First-principles data

Formula	System	Theory	Remark	Decadic logarithm of the uptake rate ratio r(W(110))/r(SiO2) at 150 °C
clean W(110) surface versus an a-SiO2 surface with 4.1 OH groups per nm²	initial uptake of (cyclopentadienyl)tris(dimethylamido)hafnium after the inhibitor trimethoxy(propyl)silane (100 Pa; a layer with a one-molecule gap in each cell wherever it stays), partial pressure of the precursor: 10 Pa	transition-state theory on rev-vdW-DF2//r2SCAN+rVV10 (no better than guessing on published processes)	this method missed its lab check on sticking probabilities; first steps on ideal surfaces, not a film's selectivity; one patch of a glass that a learned potential made; the slab has a lower form; this approach missed its lab check on selectivity	0.0